First-principles data

Pt-Ag compound Pt4Ag [I4/m, No. 87] / DFT-PBEsol / density of states within about 0.2 eV of the Fermi level 1.334 states/eV per atom
Mg-Ti-Pt compound Mg4TiPt5 [P4/mmm, No. 123], (110) facet, film thickness 4.1 Å / r2SCAN+SOC / density of states within about 0.2 eV of the Fermi level 0.508 states/eV per atom
Ti-Nb-Ru compound TiNb2Ru3 [P4/mmm, No. 123], (110) facet, film thickness 4.3 Å / r2SCAN+SOC / density of states within about 0.2 eV of the Fermi level 0.801 states/eV per atom
nickel gold silicide (Ni4Au2Si7) [C2/m, No. 12], (001) facet, film thickness 14.9 Å / rMS-RPBEl / density of states within about 0.2 eV of the Fermi level 0.356 states/eV per atom
CaMn2Bi2 [P21/m], (010) surface, 4.0 Å film / PBEsol+SOC (remark: not the ground state) / density of states within about 0.2 eV of the Fermi level 0.988 states/eV per atom / largest spin moment on one atom 3.760 μB / largest orbital moment on one atom, in size 0.066 μB
Y4Ir2Pd [R-3m], (10-11) surface, 8.2 Å film / hybrid DFT (HSE06) / density of states within about 0.2 eV of the Fermi level 0.608 states/eV per atom
vanadium silicide (V3Si2) [P4/mbm, No. 127] / DFT (LDA) / density of states within about 0.2 eV of the Fermi level 0.909 states/eV per atom
CuSn4 [P4/nbm] / DFT (LDA) / density of states within about 0.2 eV of the Fermi level 0.404 states/eV per atom
Nb-Pt-Pd compound NbPt4Pd2, (110) slab, roughly 11 angstroms thick, using the ordered phase's crystallographic axes, outermost palladium atoms replaced by nickel / DFT (r2SCAN) / density of states within about 0.2 eV of the Fermi level 0.785 states/eV per atom
Mo-Pt-Cu compound MoPt2Cu [P4/mmm, No. 123], (110) facet, film thickness 7.8 Å / DFT (r2SCAN) / density of states within about 0.2 eV of the Fermi level 0.867 states/eV per atom
indium telluride (In3Te) [P4/mmm, No. 123], (110) facet, film thickness 5.6 Å / DFT (r2SCAN) / density of states within about 0.2 eV of the Fermi level 0.482 states/eV per atom
Ta-Cu compound Ta5Cu [C2/m, No. 12], (110) facet, film thickness 6.4 Å / DFT-PBEsol / density of states within about 0.2 eV of the Fermi level 0.991 states/eV per atom
Hf3Cr2N5 [I4/mmm], (001) surface, 10.9 Å film / DFT-PBEsol / density of states within about 0.2 eV of the Fermi level 0.393 states/eV per atom / spin polarisation near the Fermi level 0.85 % / largest spin moment on one atom 2.331 μB
Ca3Mg4Y2 [P-3m1], (10-10) surface, 9.5 Å film / r2SCAN+SOC / density of states within about 0.2 eV of the Fermi level 1.075 states/eV per atom
Ca-Ir-Zn compound CaIr2Zn4 [I4/mmm, No. 139], (101) facet, film thickness 12.3 Å / DFT (r2SCAN) / density of states within about 0.2 eV of the Fermi level 0.529 states/eV per atom
Co-Pd-Ni compound Co2Pd2Ni [R3m, No. 160], (11-20) facet, film thickness 3.9 Å / DFT (r2SCAN) / density of states within about 0.2 eV of the Fermi level 0.834 states/eV per atom / spin polarisation near the Fermi level -62.23 % / largest spin moment on one atom 2.150 μB
CaRuGa2 [R-3m], (11-20) surface, 4.2 Å film / DFT (r2SCAN) / density of states within about 0.2 eV of the Fermi level 0.645 states/eV per atom
BiLa3NP (010) surface [P21/m, No. 11], film thickness 6.5 Å / DFT-PBEsol / density of states within about 0.2 eV of the Fermi level 0.360 states/eV per atom
cobalt antimonide (Co2Sb3) [R-3c, No. 167], (10-11) facet, film thickness 5.2 Å / r2SCAN+rVV10 / density of states within about 0.2 eV of the Fermi level 0.995 states/eV per atom
Ta-Fe-Co compound Ta2Fe3Co [P63/mmc, No. 194], (10-10) facet, film thickness 12.2 Å / DFT (LDA) / density of states within about 0.2 eV of the Fermi level 1.478 states/eV per atom / spin polarisation near the Fermi level -13.85 % / largest spin moment on one atom 2.477 μB
Cu2STe [P4mm, No. 99], free-standing 2D crystal, 2-layer stack / rev-vdW-DF2 / density of states within about 0.2 eV of the Fermi level 0.665 states/eV per atom
magnesium silver fluoride (MgAgF4) [P21/c, No. 14], (001) facet, film thickness 5.4 Å / DFT (LDA) / density of states within about 0.2 eV of the Fermi level 0.848 states/eV per atom
Pd8Al [I4/mmm], (001) surface, 5.8 Å film / hybrid DFT (HSE06) / density of states within about 0.2 eV of the Fermi level 0.691 states/eV per atom
zirconium boride (ZrB2), (10-11) slab, approximately 13 Å thick, with Ti on the outermost Zr sites / DFT-PBEsol / density of states within about 0.2 eV of the Fermi level 0.247 states/eV per atom
Pd-Ni-Au-In compound PdNiAuIn2 [P3m1, No. 156], (11-20) facet, film thickness 6.6 Å / hybrid DFT (HSE06) / density of states within about 0.2 eV of the Fermi level 0.439 states/eV per atom
AuCu5Sn6 [P-31m], (11-20) surface, 10.8 Å film / HISS / density of states within about 0.2 eV of the Fermi level 0.321 states/eV per atom
La8Al2Ge [C2/m], (001) surface, 6.7 Å film / HISS / density of states within about 0.2 eV of the Fermi level 0.836 states/eV per atom
Ti-W-Ru compound Ti3WRu2, (110) slab, approximately 9 Å thick, with Co on the outermost Ru sites / vdW-DF-cx / density of states within about 0.2 eV of the Fermi level 1.160 states/eV per atom / largest spin moment on one atom 0.002 μB
scandium titanium antimonide (Sc4TiSb5) [I4/mmm, No. 139] / vdW-DF2 / density of states within about 0.2 eV of the Fermi level 0.456 states/eV per atom
GeNiPd5Si2 (010) surface [Amm2, No. 38], film thickness 5.6 Å / DFT-PBEsol / density of states within about 0.2 eV of the Fermi level 0.331 states/eV per atom
Pt-Cu compound Pt3Cu, (110) slab, ~10 Å thick ({100} of the parent cubic lattice), outermost Pt replaced by Pd / DFT (r2SCAN) / density of states within about 0.2 eV of the Fermi level 1.278 states/eV per atom
Ti-Al compound Ti3Al [Pmmn, No. 59] / DFT (LDA) / density of states within about 0.2 eV of the Fermi level 1.011 states/eV per atom